DFT results

crystal  space group  case  theory  remark  result
D022 Al3Hf(112) under a thin melt-quenched SiO2 layer  -  layer of 39 atoms per nm², mean of 2 samples, 116 Å² surface cell  r2SCAN  a learned potential made the layer  mean Al-O bond length between added atoms and the substrate 1.89 Å; mean Al-Si bond length between added atoms and the substrate 2.69 Å; mean Hf-O bond length between added atoms and the substrate 2.17 Å; mean Hf-Si bond length between added atoms and the substrate 2.76 Å
second transition state in the aqueous cleavage of the Si-N bond of Si(OH)2-NH in the ring Si(OH)2NH(SiH2NH)2 (a cluster model of silicon nitride) by acid hydrolysis with H3O⁺  -  3 further explicit waters, etchant at 1 mol/L, associative path; at this point: 2 H transfers  B3LYP-D4/C-PCM  -  Si-N distance (bond to the leaving group) 2.037 Å; magnitude of the imaginary frequency 523 cm-1
CF3* dissociation to CF2* + F* at the (111) surface of copper  -  -  rev-vdW-DF2  -  C-F distance in the transition state (breaking bond) 2.24 Å; magnitude of the transition state's imaginary frequency (rigid slab) 121 cm-1; net Bader charge on the adsorbate in the transition state -0.70 e; zero-point correction to the forward barrier -0.05 eV
isolated Ru atom on pristine Pnma-NiSi(010) (b < a, c)  -  -  transition-state theory on RPBE with r2SCAN+rVV10's prefactor  the same calculation in r2SCAN+rVV10 missed its lab check on barriers; probably depends on the cell's size; the thin slab distorts; the surface is metastable, as it has a lower form  rate per path of hopping in the second easiest direction (25 °C) 3.9e-41 s⁻¹; rate per path of hopping in the second easiest direction (100 °C) 2.1e-30 s⁻¹; rate per path of hopping in the second easiest direction (250 °C) 3.7e-18 s⁻¹; rate per path of hopping in the second easiest direction (400 °C) 2.3e-11 s⁻¹
Ta(110) with W in a quarter of its top layer  -  -  r2SCAN+rVV10  the added element's arrangement is assumed  work function 4.92 eV
indium monoarsenide (InAs)  F-43m  Y substituting for In at the (111) coherent twin boundary, twinned by rotation, not reflection, net charge 0  r2SCAN  not checked against measurements  segregation energy (on the site nearest the fault plane, negative if bound) -0.057 eV; change in the fault energy per 1% of sites (estimated for a dilute random solution) -1.1 mJ/m²
gaseous C5Me5  -  name: pentamethylcyclopentadienyl radical  ωB97M-V//ωB97X-D3(BJ)  not checked against measurements  vertical ionization energy 7.04 eV; vertical electron affinity 1.04 eV; anion vertical detachment energy 1.48 eV
reaction IrCl3* + Si* → IrCl2* + SiCl* on Si-terminated IrSi(011) (axes b < a < c)  -  -  harmonic transition-state theory on r2SCAN+rVV10//rev-vdW-DF2  the same calculation in rev-vdW-DF2 missed its lab check on barriers; the surface itself rearranges; a lower path, on which other bonds change too, may exist; the path may not begin at the reactant's pose  log10 of the backward rate constant in s⁻¹ (300 °C, per site at unit coverages) 1.6